{"formula": "α-cristobalite SiO2(101) surface with 4.9 single silanol groups per nm²", "case": "O atom (in C4H10AlO3; bonded to H and O; donating an H bond to O) of the adsorbed product of the step O-AlEt2* + O3 → O-AlEt(CH2CH2-OOOH)* (earlier: AlEt3 monomer binds at O-H and loses Et as C2H6), coverage 0.61 × 10¹⁴ cm⁻²", "xc": "r²SCAN ΔSCF on r²SCAN+rVV10 geometries", "remark": "its lab check passed, but had no case like this; the product may have lower forms; less sure, as electrons probably drifted into a level that the hole pulls down", "O 1s core-level binding energy (CLBE, from the surface's pre-adsorption vacuum level, aligned to one measured peak) [eV]": 538.94, "O 1s core-level shift with respect to the substrate line [eV]": 0.97, "screening component of the substrate-referenced oxygen 1s binding-energy shift [eV]": -0.28}
{"formula": "hydroxylated monoclinic HfO2(-111) slab carrying 2.3 terminal OH groups, 2.3 bridging OH groups and 2.3 H2O molecules per square nanometer of surface", "case": "surface O atom (bonded to H and Hf, and to Mg of the adsorbate; 0.2 Å below the adsorbate-free surface's top heavy atom) beside the adsorbed product of the step O-H* + MgCp2 → O-Mg(C5H5)* + CpH, coverage 0.76 × 10¹⁴ cm⁻²", "xc": "PBEsol ΔSCF on r²SCAN+rVV10 geometries", "remark": "its lab check passed, but had no case like this; the product may have lower forms", "O 1s core-level binding energy (CLBE, from the surface's pre-adsorption vacuum level, aligned to one measured peak) [eV]": 536.26, "O 1s core-level shift with respect to the substrate line [eV]": 1.37}
{"formula": "hydroxylated monoclinic ZrO2(-111), with 4.5 bridging OH per nm²", "case": "surface O atom (bonded to H and Zr, and to Zr of the adsorbate; 0.4 Å above the adsorbate-free surface's top heavy atom) beside the adsorbed product of the step O-H* + ZrBr4 → O-ZrBr3* + HBr, coverage 0.75 per nm²", "xc": "PBEsol ΔSCF on r²SCAN+rVV10 geometries", "remark": "its lab check passed, but had no case like this; the product may have lower forms", "O 1s core-level binding energy (CLBE, from the surface's pre-adsorption vacuum level, aligned to one measured peak) [eV]": 536.34, "O 1s core-level shift with respect to the substrate line [eV]": 1.51}
{"formula": "hydroxylated wurtzite ZnO(0001), with 5.6 bridging OH per nm²", "case": "surface O atom (bonded to H and 2 Zn; 0.2 Å above the adsorbate-free surface's top heavy atom) beside the adsorbed product of the step O-GaMe2* + H2O → O-GaMe(OH)* + CH4 (earlier: GaMe3 binds at O-H and loses Me as CH4), coverage 0.92 per nm²", "xc": "r²SCAN ΔSCF on r²SCAN+rVV10 geometries", "remark": "its lab check passed, but had no case like this; the slab has an unscreened polarization field; the slab's own field lowers the top's lines by roughly 0.2 eV against the substrate's; the product may have lower forms", "O 1s core-level binding energy (CLBE, from the surface's pre-adsorption vacuum level, aligned to one measured peak) [eV]": 534.50, "O 1s core-level shift with respect to the substrate line [eV]": 1.23, "initial-state contribution to the O 1s core-level shift relative to the substrate peak [eV]": 0.19}